{"compound": "trigonal EuGeSbO6", "space_group": "P312", "method": "DFT (r2SCAN)", "magnetisation [T]": 0.62}
{"compound": "monoclinic V2MnS6", "space_group": "C2/m", "method": "r2SCAN+rVV10", "magnetisation [T]": 0.36, "spin polarisation at Fermi level [%]": 86}
{"compound": "tetragonal PdNi9Fe2", "space_group": "P4/mmm", "method": "DFT (r2SCAN)", "magnetisation [T]": 1.13, "spin polarisation at Fermi level [%]": -60}